Within rev-vdW-DF2, lone zinc adatom on suspended monolayer 1H-TaS2 with one oxygen dopant replacing an S atom of the upper face (where it lands from below) (remark: the same calculation in r2SCAN+rVV10 missed its lab check) is found to have a h above the central plane of the sheet of -2.81 Å.